Task: estimate the DFT-PBEsol result for migration of the Ar interstitial in zinc-blende indium(III) phosphide [F-43m] (path: the lowest for long-range travel, charge 0).
Answer: migration energy barrier 0.96 eV

Q: What does optB86b-vdW on r2SCAN geometries give for Pd migration by the vacancy mechanism in Re [P63/mmc] (on Re's site, paired with a vacancy of Re) (remark: not checked against measurements)?
A: The activation energy for migration within the (001) plane is 1.83 eV, the upper limit on the migration energy for diffusion in all three dimensions is 1.95 eV, the maximum saddle-point energy of the dopant-moving jumps, with the lowest dopant–vacancy pair as zero is 1.83 eV and the Eb(solute–vacancy), with Eb > 0 for attraction is 0.10 eV.

Q: What does RPBE on r2SCAN geometries give for vacancy-assisted Mo migration in hexagonal vanadium aluminum carbide [P63/mmc] (substitutional on the Al site, paired with V_Al) (remark: not checked against measurements; activation energies built on it missed their lab check)?
A: The activation energy for migration within the (001) plane is 1.17 eV and the maximum saddle-point energy of the dopant-moving jumps, with the lowest dopant–vacancy pair as zero is 1.17 eV.

Q: What does DFT-r2SCAN give for vacancy-assisted vanadium migration in trigonal diniobium nitride [P-31m] (substitutional on the Nb site, paired with V_Nb) (remark: not checked against measurements; activation energies built on it missed their lab check)?
A: The activation energy for migration within the (001) plane is 2.97 eV, the upper limit on the migration energy for diffusion in all three dimensions is 3.39 eV and the maximum saddle-point energy of the dopant-moving jumps, with the lowest dopant–vacancy pair as zero is 2.70 eV.

Task: estimate the optB86b-vdW on r2SCAN geometries result for vacancy-assisted Sc migration in cubic nickel monoaluminide [Pm-3m] (substitutional on the Al site, paired with V_Al) (remark: not checked against measurements; an upper bound; activation energies built on it missed their lab check).
Answer: migration barrier in all three dimensions 1.92 eV and maximum saddle-point energy of the dopant-moving jumps, with the lowest dopant–vacancy pair as zero 1.14 eV

Q: What does DFT-r2SCAN give for migration of the N interstitial in theta-aluminium oxide (path: the lowest for long-range travel along one line, charge -3) (remark: not checked against measurements)?
A: The migration energy barrier is 1.47 eV.

Task: estimate the PBEsol on r2SCAN geometries result for vacancy-assisted Os migration in trigonal Ni2Al3 [P-3m1] (substitutional on the Ni site, paired with V_Ni) (remark: not checked against measurements; activation energies built on it missed their lab check).
Answer: activation energy for migration within the (001) plane 2.92 eV, upper limit on the migration energy for diffusion in all three dimensions 2.93 eV and maximum saddle-point energy of the dopant-moving jumps, with the lowest dopant–vacancy pair as zero 2.92 eV

Task: estimate the RPBE on r2SCAN geometries result for migration of the Zn interstitial in cubic cobalt disilicide [Fm-3m] (remark: not checked against measurements).
Answer: migration barrier in all three dimensions 2.52 eV and solution energy at the highest saddle point, relative to bulk Zn 4.12 eV